compound; symmetry; theory; density [g/cm³]; energy above competing phases [meV/atom]; cohesive energy [eV/atom]; experiment
Bi2Fe4O9; Pbam; r²SCAN; 6.41; -1; 4.81; density 6.51 g/cm³ (orthorhombic, ceramic)